r2SCAN run on Ca3N2 (space group Ia-3, cubic) finished: maximum phonon frequency = 518 1/cm, frequency of the uppermost LO branch as q → 0 = 518 1/cm, DOS-weighted average phonon frequency ωav = 273 1/cm, θD (from mean phonon frequency) = 523 K, maximum phonon gap = 0 1/cm, phonon zero-point energy EZP = 50.7 meV atom⁻¹
r2SCAN run on orthorhombic ZnSiN2 (space group Pna2_1, orthorhombic) finished: maximum phonon frequency = 1022 1/cm, frequency of the uppermost LO branch as q → 0 = 1022 1/cm, DOS-weighted average phonon frequency ωav = 501 1/cm, θD (from mean phonon frequency) = 960 K, maximum phonon gap = 54 1/cm, phonon zero-point energy EZP = 93.1 meV atom⁻¹